Computed values

compound & symmetry & case & functional & surface energy per unit area [J/m^2] \\
\hline
Sr2NiCu3Si2 & P3m1 & (11-20) surface, 8.1 Å film & r²SCAN & 1.11 \\